First-principles data

Q: What does DFT (r2SCAN) give for hexagonal Y₃Mg₃Rh₂Ga [P-62m]?
A: The shear modulus is 24.6 GPa, the Young's modulus is 66.5 GPa, the Poisson ratio is 0.35, the density is 5.36 g/cm³, the hydrostatic bulk modulus is 75.6 GPa and the universal anisotropy index is 1.7.